DFT results

Formula  Space group  Functional  Distance to the convex hull [meV per atom]  Crystal binding energy relative to isolated atoms [eV atom⁻¹]  Crystallographic density D_x [g/cm3]  Formation energy with SOC [eV atom⁻¹]
Ra₂AsI  R-3m  r2SCAN+rVV10  0.0  3.59  6.03  -1.619